crystal & symmetry & system & theory & lowest optical phonon frequency at Γ (imaginary shown as negative) [cm^-1] \\
\hline
WGeSi & Cm & - & SevenNet-l3i5 (machine-learned potential) & 65.00 \\
Nb4Co7Ge6 & Im-3m & - & SevenNet-0 (machine-learned potential) & 56.69 \\
Si$_5$Ge$_3$ & P$\bar{4}$3m & - & PET-MAD-S 1.6 (machine-learned potential) & 111.2 \\
In$_2$PAs & P$\bar{4}$m2 & uniaxial strain ∥ [001]: +2.25%, transverse dimensions constant & DFT-PBEsol & 60.93 \\
InSnTe$_2$ & P4/mmm & +1% (001) biaxial strain, out-of-plane dimension fixed & DFT-PBEsol & 29.83 \\
Ga$_2$AlAsSb$_2$ & P3m1 & +1.5% (0001) biaxial strain, out-of-plane dimension fixed & SevenNet-l3i5 (machine-learned potential) & 43.34 \\
L12 TiPd3 & Pm-3m & - & MACE-MPA-0 (machine-learned potential) & 146.2 \\
InAl$_3$O$_6$ & Cm & - & MACE-MPA-0 (machine-learned potential) & 84.51 \\
AgPd$_2$AuIn$_2$ & P3m1 & - & MACE-MPA-0 (machine-learned potential) & 58.03 \\
RbLi2Sb & Fm-3m & - & PBE+D4 & 92.47 \\
Ge$_3$Sn & P$\bar{3}$m1 & (0001) plane strained biaxially by -0.8% & SevenNet-l3i5 (machine-learned potential) & 33.50 \\
Sr$_2$ZrRuO$_6$ & Pmm2 & - & MACE-MPA-0 (machine-learned potential) & -79.23 \\
NiAgCu$_2$ & R3m & - & EAM (force field) & 53.60 \\
Ti$_5$W$_3$ & Im$\bar{3}$m & - & EAM (force field) & 86.43 \\
sodium arsenide & Fm$\bar{3}$m & - & PBE+D3 & 93.96 \\
CaMnFeP2 & I-4m2 & - & SevenNet-0 (machine-learned potential) & 158.3 \\